Computed values

FeInO3 in R32
functional: r2SCAN
heat of formation: -1.69 eV atom⁻¹

Sc4MgSi2 in P4/mmm
functional: r2SCAN
heat of formation: -0.44 eV atom⁻¹

TaMo4C in P213
functional: r2SCAN
heat of formation: 0.14 eV atom⁻¹

TiRu₂ in Cm
functional: r2SCAN
heat of formation: -0.53 eV atom⁻¹